Simulation summary

At the r2SCAN+rVV10 level, the reaction BuSH → SBu* + H* (by S-H scission, with the H going to the surface's O; BuSH = butanethiol) on Mo(110), with half a layer of O in threefold hollows (2×1) (1.12 nm² cell) (remark: not checked against measurements) shows a reaction energy to the adsorbed products, relative to the separated reactants of -1.83 eV.

According to r2SCAN+rVV10, the reaction Hf* + 4 F* + 4 SiBr4(g) → Hf vacancy + HfBr4(g) + 4 SiFBr3(g) at a top Hf atom (originally bonded to already come out onto the surface, 6.3 Å from its site, and has 6 F) on fluorinated m-HfO2(-111) with 18.3 F/nm² (with surface reconstruction, 1.31 nm² surface cell) (remark: this method missed its lab check on which materials etch; the surface has many rebuilt forms, and lower ones may exist; the surface is metastable, as it has a lower form) has an energy of the overall reaction per atom removed of 1.41 eV.

At the HSE06 level, the F_i–F_i center in c-In2O3 (charge -1, spin 1/2, about C1 symmetry, nucleus: In with 6 O at 2.11 to 2.24 Å, 4.64 Å from the atom with the most spin) (remark: the sign means little, as η is near 1) shows a CQ(¹¹⁵In) of -103 MHz and an electric field gradient asymmetry parameter of 0.95.

At the B2GP-PLYP-D3(BJ)//ωB97X-D3(BJ) level, the gas-phase dissociation GeMe3(SiMe3) → GeMe3 + SiMe3 (remark: not checked against measurements) shows a bond strength (BDE, 0 K) of 3.28 eV.

According to PBE0-D3(BJ)/SMD//B3LYP-D4 with 12 explicit outer waters, the aqueous half-reaction [Ce(C2O4)(H2O)6]²⁺ + e⁻ ⇌ [Ce(C2O4)(H2O)6]⁺ (ligand, in any protonation state: oxalate) (remark: the method's mean absolute error on like measurements is 0.19 V) has a standard-state reduction potential referenced to SHE of 1.76 V.

At the r²SCAN level, an In atom (bonded to 5 O; to 6 O without the defect; 2.56 Å from the defect) at an O vacancy (charge +2; the missing O was bonded to 2 In, 1 Ga and 1 Zn; nearest metals Zn at 1.8 Å, Ga at 2.5 Å, In at 2.6 Å, In at 2.7 Å and Zn at 3.5 Å) in amorphous mixed oxide of indium, gallium and zinc in the atomic proportions 4:2:3 (remark: not checked against measurements; a learned potential made the glass; the structure isn't a minimum in HSE06; without the cell's charged background, about 0.2 eV higher per unit of positive charge; with the core hole its sign may differ) shows an In 1s binding energy shift in the initial-state approximation, relative to the In mean in the pristine film of 0.17 eV and a defect-induced initial-state shift in the In 1s binding energy of the same atom of -0.19 eV.

At the ωB97X-D3(BJ) level, the SiH(CH3)3 + Zn(C2H5)2 → Si(CH2CH3)(CH3)3 + ZnH(C2H5) TS (ligand exchange, gas phase) (singlet PES) shows a forming Zn–H bond length of 1.64 Å and a Mayer bond order of the developing zinc–hydrogen bond of 0.59.

According to LAK + Landauer transport, substitutional S on the Al site at the Σ5(310)[001] symmetric tilt grain boundary of CsCl-type RuAl (3.55 solutes per nm² of boundary) (remark: the same calculation in r2SCAN missed its lab check on pure metals' clean boundaries; may not be converged) has a ΔγGB (specific resistance change from the clean GB) of 0.17 fΩ m², a specific resistance of 2.74 fΩ m², an electron reflection coefficient R (mean) of 78.1 % and a Landauer conductance per unit area of 0.2854 ×10¹⁵ S/m².

At the HSE06 level, the H_i–H_i center in baddeleyite (ZrO2) (lowest-energy structure taken separately for each charge) (remark: not checked against measurements) shows a change in defect formation energy at -1.5% volumetric strain under hydrostatic deformation, charge state 0 of 62 meV, a change in defect formation energy at +1.5% volumetric strain under hydrostatic deformation, charge state 0 of -54 meV, an E_form(ε_biax = -2%) − E_form(ε_biax = 0), (001) plane, q = 0 of 188 meV, a ΔE^f (q = 0, σ ∥ [100], ε = -1%) of 1 meV and a ΔE^f (q = 0, σ ∥ [100], ε = +1%) of -5 meV.

At the optB88-vdW//rev-vdW-DF2 level, the (011) surface of ZrSi2 (space group Cmcm) (outer planes as cut: Si/Si/Zr/Si2 at depths of 0.0/0.4/0.6/1.1 Å, axes: 3.7 × 14.8 × 3.7 Å) (remark: not checked against measurements; the surface reconstructs far from this termination) shows a work function of 4.51 eV. In experiments on ZrSi2 (Cmcm), the work function is 3.95 eV.

According to r2SCAN+rVV10, Cr on Pt's site in free-standing monolayer 1T-PtSe2 has a charge state with the lowest formation energy at midgap EF of -1 e.

According to B2GP-PLYP-D3(BJ)//ωB97X-D3(BJ), the gas-phase dissociation Fe(O2CH) → Fe + O2CH (remark: not checked against measurements; a ground state's spin is unsure) has a bond strength (BDE, 0 K) of 3.82 eV.